First-principles data

A neutral vacant calcium site (site 2 of 2) in Ca₂HfTaN₄ (#10) (supercell of 32 atoms) was studied in DFT (r2SCAN), where its density of states within about 0.4 eV of the Fermi level equals 0.143 states/eV per atom.
Within DFT (r2SCAN), Ti₂C (#141) is found to have a density of states within about 0.4 eV of the Fermi level of 0.491 states/eV per atom.
Within rev-vdW-DF2, Pt₅Al (#65) is found to have a density of states within about 0.4 eV of the Fermi level of 0.724 states/eV per atom.
Ca2Pt3CuGa4 (P-4m2) was studied in DFT (PBEsol), where its density of states within about 0.4 eV of the Fermi level equals 0.478 states/eV per atom.
A bismuth substitutional on yttrium (site 1 of 2) in Y₆SiS₅ (#12) (1-in-18 replacement) was studied in WC, where its density of states within about 0.4 eV of the Fermi level equals 0.349 states/eV per atom.
Within rev-vdW-DF2, a neutral Ti vacancy (site 3 of 3) in NbTi3O8 (Pmm2) (24-atom cell) is found to have a density of states within about 0.4 eV of the Fermi level of 0.359 states/eV per atom.
Within DFT (r2SCAN), Si substituting for Ge (next to 6 Os and 3 Sc) in ScOsGe (P-62m) (1 in 9) is found to have a density of states within about 0.4 eV of the Fermi level of 0.242 states/eV per atom.
MoPd₅CuAg (#42) was studied in DFT (r2SCAN), where its density of states within about 0.4 eV of the Fermi level equals 0.710 states/eV per atom and its energy of mixing from MoPd5Ag2 and MoPd5Cu2 in the I4/mmm structure equals 20.47 meV/atom.
Within hybrid DFT (HSE06), neutral tin on the palladium site in Pd₄Zn₂GaSn (#123) (supercell of 32 atoms) is found to have a density of states within about 0.4 eV of the Fermi level of 0.265 states/eV per atom.
Within hybrid DFT (HSE06), a zinc substitutional on arsenic (9-fold site) in CaPd₆As₄ (#187) (1-in-12 replacement) is found to have a density of states within about 0.4 eV of the Fermi level of 0.358 states/eV per atom.
Within DFT (PBEsol), a neutral vacant platinum site (site 4 of 4) in CoPt₉Cu₂ (#123) (supercell of 48 atoms) is found to have a density of states within about 0.4 eV of the Fermi level of 1.042 states/eV per atom, a spin polarisation near the Fermi level of -20.16 %, a net spin moment of the cell of 10.82 μB and a largest spin moment on one atom of 2.009 μB.
Within hybrid DFT (HSE06), a neutral vacant phosphorus site in SrCoZnP (#129) (supercell of 32 atoms) is found to have a density of states within about 0.4 eV of the Fermi level of 0.364 states/eV per atom, a spin polarisation near the Fermi level of 13.74 % and a largest spin moment on one atom of 1.516 μB.
Zr₂AgS₄ (#141) was studied in DFT (r2SCAN), where its density of states within about 0.4 eV of the Fermi level equals 0.393 states/eV per atom.
In₃Se₄ (#166) was studied in rVV10, where its density of states within about 0.4 eV of the Fermi level equals 0.228 states/eV per atom.
Within hybrid DFT (HSE06), an antimony substitutional on lead (6-fold site) in shandite-type Pd₃Pb₂Se₂ (1-in-8 replacement) is found to have a density of states within about 0.4 eV of the Fermi level of 0.227 states/eV per atom.
A lithium substitutional on copper in Ru₂NiCu (#123) (1-in-9 replacement) was studied in r2SCAN+rVV10, where its density of states within about 0.4 eV of the Fermi level equals 1.143 states/eV per atom.
Neutral gallium on the iridium site (4-fold site) in Ca₂Ir₃ZnGa₄ (#115) (supercell of 30 atoms) was studied in DFT (LDA), where its density of states within about 0.4 eV of the Fermi level equals 0.433 states/eV per atom.
Within DFT (r2SCAN), a beryllium substitutional on silicon in AlB2-type YSi₂ (1-in-16 replacement) is found to have a density of states within about 0.4 eV of the Fermi level of 0.485 states/eV per atom.
A neutral vacant gallium site in LaCu₃Ga₄ (#123) (supercell of 32 atoms) was studied in DFT (PBEsol), where its density of states within about 0.4 eV of the Fermi level equals 0.453 states/eV per atom.
A bismuth substitutional on arsenic (site 1 of 2) in Sc₄As₃Te (#194) (dopant: Bi, 16.7%) was studied in DFT (LDA), where its density of states within about 0.4 eV of the Fermi level equals 0.390 states/eV per atom.
A neutral vacant copper site in YCuSi (#129) (supercell of 24 atoms) was studied in optPBE-vdW, where its density of states within about 0.4 eV of the Fermi level equals 0.398 states/eV per atom.
A tellurium substitutional on sulfur (site 1 of 2) in Sc₄S₃ (#65) (1-in-12 replacement) was studied in HISS, where its density of states within about 0.4 eV of the Fermi level equals 0.424 states/eV per atom.
Within hybrid DFT (HSE06), neutral indium on the lanthanum site (next to 3 Ge and 4 In) in La₂InGe (#38) (supercell of 28 atoms) is found to have a density of states within about 0.4 eV of the Fermi level of 0.609 states/eV per atom.
A neutral vacant germanium site (site 7 of 8) in Ge₈SiC (#44) (supercell of 50 atoms) was studied in HISS, where its density of states within about 0.4 eV of the Fermi level equals 0.033 states/eV per atom.
A hafnium substitutional on scandium (next to 2 As, 3 P and 1 Sb) in Sc₆P₃As₂Sb (#2) (1-in-18 replacement) was studied in DFT (PBEsol), where its density of states within about 0.4 eV of the Fermi level equals 0.192 states/eV per atom.
Within DFT (PBEsol), a tungsten substitutional on tantalum (4-fold site) in Ta₁₀Ge₅Si (#22) (1-in-20 replacement) is found to have a density of states within about 0.4 eV of the Fermi level of 0.419 states/eV per atom.
Within DFT (r2SCAN), a gallium substitutional on zinc in Ag₃ZnIn₃ (#194) (1-in-4 replacement) is found to have a density of states within about 0.4 eV of the Fermi level of 0.320 states/eV per atom.
Within GAM, Pt3Si (C2/m) is found to have a density of states within about 0.4 eV of the Fermi level of 0.342 states/eV per atom.
A cobalt substitutional on platinum (site 5 of 5) in Pt₇Cu₅ (#25) (dopant: Co, 4.76%) was studied in r2SCAN+rVV10, where its density of states within about 0.4 eV of the Fermi level equals 0.666 states/eV per atom, its spin polarisation near the Fermi level equals -5.89 % and its largest spin moment on one atom equals 2.267 μB.
Within DFT (PBEsol), W4MoC5 (P-6m2) is found to have a density of states within about 0.4 eV of the Fermi level of 0.176 states/eV per atom.
Within r2SCAN+D3(BJ), a neutral Se-on-Mo antisite (site 3 of 3) in Mo3ReS4Se4 (Pmm2) (24-atom cell) is found to have a density of states within about 0.4 eV of the Fermi level of 0.367 states/eV per atom.
Within hybrid DFT (HSE06), a palladium substitutional on copper in Ni₄Cu₄Zn (#139) (1-in-12 replacement) is found to have a density of states within about 0.4 eV of the Fermi level of 0.541 states/eV per atom.